Computed values

BaCaMg2 in P4/mmm, on the lattice of BaSrMg2 by hybrid DFT (HSE06) -> lowest zone-centre optic mode frequency (negative when imaginary) 34.80 1/cm
Ba₅In in P4/mmm, under biaxial strain of -1.2% in the (100) plane by HSE12 -> lowest zone-centre optic mode frequency (negative when imaginary) 21.67 1/cm
In₃AlAs₂Sb₂ in Cmm2, ε_[010] = +1%, uniaxial by SevenNet-l3i5 (machine-learned potential) -> lowest zone-centre optic mode frequency (negative when imaginary) 41.48 1/cm
CdI2-type silicon(IV) sulfide, ε_[11-20] = -0.5%, uniaxial by PET-OMat-S+D3(BJ) (machine-learned potential) -> lowest zone-centre optic mode frequency (negative when imaginary) 229.7 1/cm